DFT results

rhombohedral InSb2Se (space group R3m), two-dimensional crystal, 2 layers by r²SCAN -> DOS near EF (about ±0.2 eV) 0.358 states/eV per atom
tetragonal CoPtPdNi intermetallic (space group I-4m2), (100) surface plane, 7.5 Å film by vdW-DF-cx -> DOS near EF (about ±0.2 eV) 1.512 states/eV per atom, spin polarisation of the electronic states near the Fermi level -67.93 %, maximum atom-resolved spin moment 2.020 μ_B
orthorhombic Ce2Ni2Sn intermetallic (space group Immm) by r²SCAN -> DOS near EF (about ±0.2 eV) 1.822 states/eV per atom, spin polarisation of the electronic states near the Fermi level 56.77 %, maximum atom-resolved spin moment 0.476 μ_B
hexagonal Pd5Zn intermetallic (space group P-62m), (10-10) surface plane, 16.3 Å film by HSE -> DOS near EF (about ±0.2 eV) 0.857 states/eV per atom
orthorhombic AuCu2Zn intermetallic (space group Pmmm), (110) surface plane, 13.1 Å film by HSE -> DOS near EF (about ±0.2 eV) 0.236 states/eV per atom
orthorhombic Mg2Y3Au2AgIn (space group Amm2), (110) surface plane, 7.7 Å film by HSE -> DOS near EF (about ±0.2 eV) 0.569 states/eV per atom
trigonal ZrNiAuAl intermetallic (space group P-3m1) by r²SCAN+rVV10 -> DOS near EF (about ±0.2 eV) 0.457 states/eV per atom
tetragonal Ti2Pd3Ag intermetallic (space group P4/mmm), (110) surface plane, 8.0 Å film by r²SCAN -> DOS near EF (about ±0.2 eV) 1.180 states/eV per atom
orthorhombic Mn5Ga6 intermetallic (space group Immm), (001) surface plane, 17.7 Å film by r²SCAN -> DOS near EF (about ±0.2 eV) 0.488 states/eV per atom, spin polarisation of the electronic states near the Fermi level -22.73 %, maximum atom-resolved spin moment 3.991 μ_B
cubic MgRhNiIn intermetallic (space group F-43m), (110) surface plane, 8.8 Å film by GGA-PBEsol -> DOS near EF (about ±0.2 eV) 0.535 states/eV per atom
Sc6CN2, (100) film, about 14 Å thick (on the ordered crystal's own axes), with Al for the outermost Sc by LDA -> DOS near EF (about ±0.2 eV) 0.524 states/eV per atom
rhombohedral NiAgCu2 intermetallic (space group R-3m), (11-20) surface plane, 3.9 Å film by HSE -> DOS near EF (about ±0.2 eV) 0.222 states/eV per atom, spin polarisation of the electronic states near the Fermi level -2.87 %, maximum atom-resolved spin moment 0.996 μ_B